{"formula": "Ca₂PdGa₁₀", "sg": "No. 139", "xc": "r²SCAN", "Ca 3d partial density of states at the Fermi level per eV per Ca atom": 0.22, "Pd 4d partial density of states at the Fermi level per eV per Pd atom": 0.090, "Ga 4s partial density of states at the Fermi level per eV per Ga atom": 0.054, "Ga 4p partial density of states at the Fermi level per eV per Ga atom": 0.23}